Calculated properties

formula; case; functional; remark; result
β-Si3N4(0001) with 6.0 NH2 and 6.0 NH per nm²; "band of the rock of NH2 bonded to Si (mixed with the Si-N stretch of NH2 bonded to Si; motion of the slab's own bonds; the higher in wavenumber of 2 such; 6 modes per cell) at the reacting site after the step N-MoF5* + NH3 → N-MoF4(NH2)* + HF (earlier: MoF6 binds at N-H and loses F as HF; one surface proton had also moved), 1.5 nm² cell"; DFT-PBEsol; "such values missed their lab check in r2SCAN+rVV10; the product may have lower forms; less sure, as it couples to atoms that were held"; intensity-weighted centroid of the harmonic frequencies 857 1/cm
amorphous InGaZnO4 of low density (5.24 g/cm³); "O atom (bonded to 3 In and 1 Zn; 2.84 Å from the defect) at interstitial H (charge -1; as H on metal; nearest metals In at 1.8 Å, In at 2.8 Å, Ga at 3.0 Å, Zn at 3.2 Å and In at 3.3 Å)"; DFT (r2SCAN); "such values missed their lab check; a learned potential made the glass; usually not the lowest form at this charge; includes a lasting rearrangement of the glass; the sign means little, as η is near 1"; "nuclear quadrupole coupling constant C_Q of ¹⁷O 1.55 MHz; EFG tensor asymmetry 0.91"
substitutional H on an O site in amorphous indium zinc oxide (In/Zn = 1/3); charge +1, with H bonded to In at 1.81 Å, In at 2.09 Å, and 2.38 Å from the nearest O; DFT (r2SCAN); "a learned potential made the glass; this method's wavenumbers just missed their lab check"; "highest harmonic wavenumber of H 1473 1/cm; Bader atomic charge of H -0.40 e"
Mo (110), bare; "H2 adsorbed on a full inhibitor layer of 1,3-dimethylimidazol-2-ylidene (bound by IMe → C5H7N2* + ½ H2; 2.6 per nm²), 1.54 nm² cell"; rev-vdW-DF2//r2SCAN+rVV10; r2SCAN+rVV10 missed its lab check on layers' densities and losses; energy of molecular adsorption, with negative values meaning bound -0.09 eV
amorphous In-Ga-Zn-O (In:Ga:Zn = 1:3:2); Ga atom (bonded to 4 O at 1.77 to 1.89 Å), defect-free, quenched sample 5; r2SCAN with semicore states; "such values missed their lab check; a learned potential made the glass"; ⁷¹Ga quadrupole coupling C_Q (eQV_zz/h) -21.5 MHz
COH adsorbed on O-precovered Rh(111) with 6.0 O atoms per nm²; 1.01 nm² cell; rev-vdW-DF2; -; "closest C(ads)–Rh(surf) contact 1.97 angstrom; intramolecular C–O bond length of the adsorbed species 1.32 angstrom; intramolecular O–H bond length of the adsorbed species 0.98 angstrom"
polar o-phase (Pca21) ZrO2 (101) film with 8 layers of metal ions and vacuum on both sides; polar axis c, with 3 HCl taken up on each face per 37 Å² cell; r2SCAN on r2SCAN+rVV10 geometries; not checked against measurements; parent-crystal ΔE vs. bulk monoclinic (P21/c) 50.0 meV per cation
amorphous In-Ga-Zn oxide (In:Ga:Zn = 3:1:1); "Ga atom (bonded to 5 O; 3.78 Å from the defect) at an O vacancy holding one H (charge -1; as H on metal; the missing O was bonded to 3 In; nearest metals In at 1.8 Å, In at 2.0 Å, In at 2.5 Å, Zn at 2.6 Å and In at 3.6 Å)"; LAK on r2SCAN geometries; "such values missed their lab check; a learned potential made the glass; metals trap two of the electrons, and in HSE06 such forms are almost never as stable as charge +1"; ⁷¹Ga quadrupole coupling C_Q (eQV_zz/h) 15.1 MHz